Calculated properties

formula  functional  remark  result
cyclo[C(C(CH2)(CH3))CHCHC(CH2)CHCH](ads) + O(ads) → cyclo[C(C(CH)(CH3))CHCHC(CH2)CHCH](ads) + OH(ads) on Ru(0001)  harmonic transition-state theory on r2SCAN+rVV10//rev-vdW-DF2  the same calculation in rev-vdW-DF2 missed its lab check on barriers  log10 k_fwd (s⁻¹ per site, unit coverages) at 200 °C -3.9; log10 k_fwd (s⁻¹ per site, unit coverages) at 300 °C -0.9; log10 k_fwd (s⁻¹ per site, unit coverages) at 400 °C 1.2; log10 of the reverse reaction rate per site in s⁻¹ at unit coverages and 300 °C 3.3
the reaction cyclo[C(CH2CH3)CH2CH2CHCHCH]* → cyclo[C(CH2CH3)CH2CHCHCHCH]* + H* on Mo(321)  harmonic transition-state theory on rev-vdW-DF2  this method missed its lab check on barriers  log10(k_1/s⁻¹), forward step, T = 200 °C 9.8; log10(k_1/s⁻¹), forward step, T = 300 °C 10.4; log10(k_1/s⁻¹), forward step, T = 400 °C 10.9; log10 of the reverse reaction rate per site in s⁻¹ at unit coverages and 300 °C 4.4; reactive sticking coefficient at 300 °C (log10) 0.0
CCHCH2CCCHCHC* → CCH2CHC* + CCHCHC* on Rh(211)  harmonic transition-state theory on r2SCAN+rVV10//rev-vdW-DF2  the same calculation in rev-vdW-DF2 missed its lab check on barriers; the slab's lower magnetic state isn't used  log10(k_1/s⁻¹), forward step, T = 200 °C -3.2; log10(k_1/s⁻¹), forward step, T = 300 °C -0.3; log10(k_1/s⁻¹), forward step, T = 400 °C 1.7; log10 of the reverse reaction rate per site in s⁻¹ at unit coverages and 300 °C -2.8